Computed values

At the HSE06 level, CuHfRbSSe₂ [#63] shows a computed minimum direct band gap of 1.36 eV, a computed Eg^SOC of 1.33 eV and a computed minimum direct band gap with spin-orbit coupling of 1.33 eV.
According to r2SCAN+rVV10, BrI₄Rb₅ [#71] has a computed minimum direct band gap of 4.40 eV and a computed Eg^SOC of 4.10 eV.